compound; case; functional; smallest-magnitude principal value of the ¹³C hyperfine tensor [MHz]; middle principal component of the carbon-13 HFC tensor (ordered by magnitude) [MHz]; largest-magnitude principal value of the ¹³C hyperfine tensor [MHz]; core polarisation term of the ¹³C isotropic HFCC [MHz]
4H-CSi; carbon divacancy (V_C–V_C), 4H polytype, charge +1, spin 1/2, on the hexagonal site of C and the quasi-cubic site of C, about Cs symmetry, nucleus: C with 4 Si at 1.87 to 1.90 Å, 1.88 Å from the atom with the most spin, mean of 2 alike; HSE06; 4.34; 4.78; 10.3; -1.58